DFT results

gallium antimonide / r2SCAN+rVV10 / relative energy of the rock-salt structure: 252 meV/atom
gallium(III) arsenide / r2SCAN meta-GGA / relative energy of the rock-salt structure: 419 meV/atom